Simulation summary

Pt3Ni3Sn2 (P-4m2), on the lattice of Pt3Ni3Pb2; PBEsol; average nearest-neighbor distance ⟨dNN⟩ 2.737 Å; ⟨dNN⟩ (Sn site, 12-fold coordination) 2.775 Å
HfSnSi2O8 (No. 47), same cell size and shape as SnGeSi2O8; PBEsol; average nearest-neighbor distance ⟨dNN⟩ 1.825 Å; ⟨dNN⟩ (Hf site, 6-fold coordination) 1.952 Å
WMo2 (P-3m1), +1% biaxial strain in the (0001) plane, other dimensions held; r2SCAN; average nearest-neighbor distance ⟨dNN⟩ 2.737 Å; d_min(W–first shell) 2.737 Å; longest W–neighbour distance in the first coordination sphere 2.764 Å
WO3 (Pm-3m), +3% biaxial strain in the (001) plane, other dimensions held; PBEsol; average nearest-neighbor distance ⟨dNN⟩ 1.933 Å; d_min(O–first shell) 1.904 Å; longest O–neighbour distance in the first coordination sphere 1.961 Å
GaAlSb2 (Cm), +3.6% uniaxial strain along [100], other dimensions held; PBEsol; average nearest-neighbor distance ⟨dNN⟩ 2.678 Å; d_min(Ga–first shell) 2.672 Å; longest Ga–neighbour distance in the first coordination sphere 2.720 Å
SiGeP2O (No. 4), +1.5% biaxial strain parallel to (010), zero out-of-plane strain; r2SCAN; average nearest-neighbor distance ⟨dNN⟩ 1.922 Å; d_min(Ge–first shell) 1.831 Å; longest Ge–neighbour distance in the first coordination sphere 1.831 Å
TaPtSe4 (P2/m), on the lattice of TaPtS4; PBE+D3(BJ); average nearest-neighbor distance ⟨dNN⟩ 2.531 Å; ⟨dNN⟩ (Se site, 3-fold coordination) 2.544 Å
BaPd2PAs (P4mm), +4.5% shear strain between [001] and [100]; PBEsol; average nearest-neighbor distance ⟨dNN⟩ 2.613 Å; d_min(Ba–first shell) 3.317 Å; longest Ba–neighbour distance in the first coordination sphere 3.700 Å
chalcopyrite CdSiAs2 (I-42d), +4.5% biaxial strain in the (001) plane, other dimensions held; PBE; average nearest-neighbor distance ⟨dNN⟩ 2.538 Å; d_min(As–first shell) 2.458 Å; longest As–neighbour distance in the first coordination sphere 2.777 Å
Al3BP3Sb (No. 156), same cell size and shape as Ga3BP3Sb; PBEsol; average nearest-neighbor distance ⟨dNN⟩ 2.297 Å; ⟨dNN⟩ (Al site, 4-fold coordination) 2.382 Å
Sc2YAlN4 (No. 123), same cell size and shape as Sc2InAlN4; PBEsol; average nearest-neighbor distance ⟨dNN⟩ 2.094 Å; ⟨dNN⟩ (Y site, 6-fold coordination) 2.289 Å
GeSiCSn (No. 8), +1.5% biaxial strain parallel to (001), zero out-of-plane strain; r2SCAN; average nearest-neighbor distance ⟨dNN⟩ 2.098 Å; d_min(C–first shell) 1.803 Å; longest C–neighbour distance in the first coordination sphere 1.874 Å